Computed values

We ran r2SCAN+rVV10 on KCrTe [P4/nmm] and found that its theoretical density is 4.20 g/cc, its decomposition energy ΔE_d (compound minus competing phases) is 142 meV per atom and its cohesive energy (E_coh) is 3.01 eV/atom.
We ran r2SCAN+rVV10 on BaMg₂Ge₂ [I4/mmm] and found that its theoretical density is 4.50 g/cc, its decomposition energy ΔE_d (compound minus competing phases) is -14 meV per atom, its cohesive energy (E_coh) is 3.37 eV/atom and its DOS at the Fermi level is 0.18 per eV per atom.
We ran DFT-r2SCAN on Ca5Sb6P2 [C2/m] and found that its theoretical density is 4.20 g/cc and its cohesive energy (E_coh) is 3.27 eV/atom.
When NdEr2O3Br3 [P-3m1] is calculated with DFT-r2SCAN, the theoretical density is 6.46 g/cc and the decomposition energy ΔE_d (compound minus competing phases) is 40 meV per atom.